harmonic transition-state theory on rev-vdW-DF2 predicts that the reaction Ru(C2H5)Cp(CO)2* + H* → RuCp(CO)2* + C2H6* on Ru(10-15) (remark: this method missed its lab check on barriers; a much lower path may exist) has a 200 °C forward rate constant per site at unit coverages, log10(k/s⁻¹) of -10.5, a 300 °C forward rate constant per site at unit coverages, log10(k/s⁻¹) of -6.2, a 400 °C forward rate constant per site at unit coverages, log10(k/s⁻¹) of -3.3 and a log10 of the reverse reaction rate per site in s⁻¹ at unit coverages and 300 °C of -20.5.
harmonic transition-state theory on rev-vdW-DF2 predicts that MoI* → Mo* + I* on Si-precovered Mo(110) (14.3 Si/nm²) (1.12 nm² of surface per periodic cell) (remark: this method missed its lab check on clean surfaces' barriers; the surface itself rearranges; an adsorbed state may be short-lived; the layer rearranges into a higher form than its reference, and a lower one may exist) has a log₁₀ of the forward rate constant kf (s⁻¹) at 200 °C of 9.5, a log₁₀ of the forward rate constant kf (s⁻¹) at 300 °C of 10.2 and a log₁₀ of the forward rate constant kf (s⁻¹) at 400 °C of 10.7.
harmonic transition-state theory on RPBE//rev-vdW-DF2 gives the reaction Rh(acac)(CO)2* → Rh(CH3C(O)CHC(CH2)O)(CO)2* + H* on Rh(111) precovered with 6.4 CH3 per nm² (1.57 nm² cell, acac: acetylacetonate) (remark: the barrier may be too high, as the path starts above the reactants' lowest state; may be too fast, as any rise to the separated fragments isn't counted) a log₁₀ of the forward rate constant kf (s⁻¹) at 200 °C of -11.5, a log₁₀ of the forward rate constant kf (s⁻¹) at 300 °C of -7.5, a log₁₀ of the forward rate constant kf (s⁻¹) at 400 °C of -4.6 and a common logarithm of the reaction probability per surface collision from the gas phase at 300 °C, layer blocking not included of -24.7.